Computed values

Within HSE06, the AlInN4Sc2(110) surface in P4mm, No. 99 (4.5 Å film) is found to have a surface formation energy of 1.0 J/m2.
Within LDA, the (010) surface of Cu2HgSiSeTe3 in Cm (12.8 Å film) (remark: doubtful: it includes the strain energy of another functional's geometry) is found to have a surface formation energy of 0.6 J/m2.
the Pb6S2SeTe3(010) surface in C2/m, No. 12 (19.7 Å film) was studied in PBEsol, where its surface formation energy equals 0.4 J/m2.
Within PET-OMat-S (machine-learned potential), the Co3Fe2Pt5(110) surface in P4/mmm, No. 123 (5.7 Å film) is found to have a surface formation energy of 2.2 J/m2.